First-principles data

Q: What does RPBE//rev-vdW-DF2 give for scission of TiHF$_{3}$* into TiF$_{3}$* and H* on γ-TiAl(110) terminated by Al (remark: the saddle is mainly another motion than the bond's breaking)?
A: The activation barrier from the adsorbed reactant is 0.49 eV.

Q: What does RPBE//rev-vdW-DF2 give for the surface reaction SiClF$_{2}$_ads → SiClF_ads + F_ads on NiSi(111), Ni/Si termination?
A: The activation barrier from the adsorbed reactant is 0.85 eV.

Q: What does rev-vdW-DF2 give for the reaction Ru(C2H5)Cp(CO)2* → Ru(CH3CH)Cp(CO)2* + H* on Ru(10-15) (remark: this method missed its lab check)?
A: The activation barrier from the adsorbed reactant is 0.69 eV and the energy of the transition state relative to the gas-phase reactant is -2.80 eV.

Task: estimate the RPBE//rev-vdW-DF2 result for the loss of one Cl atom from adsorbed BCl$_{2}$ to the Cu(111) surface, leaving BCl* and Cl*.
Answer: activation barrier from the adsorbed reactant 0.30 eV

Q: What does rev-vdW-DF2 give for the reaction AlCpCl* → Al(Cp)* + Cl* on Al/Ni-terminated NiAl(110) (remark: this method missed its lab check)?
A: The activation barrier from the adsorbed reactant is 0.13 eV.

Task: estimate the RPBE//rev-vdW-DF2 result for the loss of one Cl atom from adsorbed SiCl$_{4}$ to the Mo(110) surface, leaving SiCl$_{3}$* and Cl* (remark: the saddle is mainly another motion than the bond's breaking; further bonds break past the saddle; the reactant is unbound in this method, so this means little).
Answer: activation barrier from the adsorbed reactant 0.09 eV

Task: estimate the r2SCAN+rVV10//rev-vdW-DF2 result for bond scission in Mo(C$_{6}$H$_{6}$)(NH$_{2}$)* to give Mo(C$_{6}$H$_{6}$)* and NH$_{2}$* on a β-Mo$_{2}$N(001) slab terminated by Mo and N atoms (remark: the same calculation in rev-vdW-DF2 missed its lab check).
Answer: activation barrier from the adsorbed reactant 0.68 eV

Q: What does RPBE//rev-vdW-DF2 give for Ti(NH3)I2* → TiI2* + NH3* on N/Ti-terminated TiN(100)?
A: The activation barrier from the adsorbed reactant is 0.29 eV.

Task: estimate the optB88-vdW//rev-vdW-DF2 result for the reaction PH2* → PH* + H* on Al/Ir-terminated IrAl(110) (remark: the same calculation in rev-vdW-DF2 missed its lab check; the saddle is mainly another motion than the bond's breaking).
Answer: activation barrier from the adsorbed reactant 0.71 eV

Q: What does r2SCAN+rVV10//rev-vdW-DF2 give for CCCHCCF$_{2}$(ads) → CCCHCCF(ads) + F(ads) on Al-terminated θ-phase CuAl$_{2}$(001) (remark: the same calculation in rev-vdW-DF2 missed its lab check)?
A: The activation barrier from the adsorbed reactant is 0.33 eV.

Task: estimate the rev-vdW-DF2 result for SiHCl(ads) → SiH(ads) + Cl(ads) on Si-terminated RhSi(011) (MnP type, axes b < a < c) (remark: this method missed its lab check).
Answer: activation barrier from the adsorbed reactant 0.31 eV

Task: estimate the optB88-vdW//rev-vdW-DF2 result for the surface reaction SiCl$_{3}$F_ads → SiCl$_{3}$_ads + F_ads on tetragonal MoSi$_{2}$(110) terminated by both Mo and Si atoms (remark: the same calculation in rev-vdW-DF2 missed its lab check; only an estimate, as no saddle converged).
Answer: activation barrier from the adsorbed reactant 0.95 eV and energy of the transition state relative to the gas-phase reactant -0.86 eV